Computed values

GGA-PBE gives substitutional Zn on the Cu site (ZnCu) (next to 8 Ni and 4 Sn) in orthorhombic AgCu2Ni3Sn2 (Cmmm) (with 12.5% zinc) an average DOS within approximately ±0.4 eV of the Fermi level of 0.494 states/eV per atom.

GGA-PBE predicts that a neutral H interstitial in LiFeAs (P4/nmm) (24-atom cell) (remark: doubtful) has an average DOS within approximately ±0.4 eV of the Fermi level of 0.548 states/eV per atom, a spin polarization around the Fermi energy of -11.40 %, a net spin magnetisation per cell of 3.139 Bohr magnetons and a maximum atom-resolved spin moment of 1.401 Bohr magnetons.

GGA-PBEsol gives a neutral O vacancy in Fe2O3 (R-3c) (40-atom cell) an average DOS within approximately ±0.4 eV of the Fermi level of 0.788 states/eV per atom, a spin polarization around the Fermi energy of -66.67 %, a net spin magnetisation per cell of 18.12 Bohr magnetons and a maximum atom-resolved spin moment of 1.799 Bohr magnetons.

GGA-PBE predicts that substitutional Cl on the C site (ClC) (site 3 of 3) in rhombohedral C3Hf2Zr2 (R3m) (with 16.7% chlorine) has an average DOS within approximately ±0.4 eV of the Fermi level of 0.480 states/eV per atom.

GGA-PBEsol predicts that substitutional Al on the Hg site (AlHg) in rhombohedral Ac4Ge2HgLi (R-3m) (1 out of 4) has an average DOS within approximately ±0.4 eV of the Fermi level of 0.819 states/eV per atom.

PW91 predicts that C substituting for B in AlB2-type YB2 (P6/mmm) (6.25% C) has an average DOS within approximately ±0.4 eV of the Fermi level of 0.310 states/eV per atom.

GGA-PBE gives substitutional Zn on the Al site (ZnAl) (next to 11 Al, 2 Cu and 2 Ir) in orthorhombic Al8Cu3Ir (C222) (with 3.12% zinc) an average DOS within approximately ±0.4 eV of the Fermi level of 0.386 states/eV per atom.

DFT-LDA predicts that substitutional As on the Se site (AsSe) (next to 1 Hf and 2 Ta) in a sheet of HfPtSe6Ta (1 out of 18) (remark: doubtful) has an average DOS within approximately ±0.4 eV of the Fermi level of 0.312 states/eV per atom.